formula  symmetry  system  functional  result
Li$_2$SiS$_3$  Imm2  temperature: 300, grain: 20  DFT (r2SCAN)  lattice thermal conductivity along c at 300 K by the Boltzmann equation in r2SCAN 9.22 W/(m K)
mitrofanovite Pt3Te4  R-3m  -  the bands' velocities (r2SCAN, with PBEsol's spin-orbit correction)  plasma energy in r2SCAN, with any correction for spin-orbit coupling 3.78 eV
Zn$_2$CuLuTe$_4$ (10$\bar{1}$7)  R3m  -  r2SCAN+rVV10  surface energy 0.6 J/m2
ZnCdSeS  R3m  -  hybrid DFT (HSE06)  volume 24 Å³/atom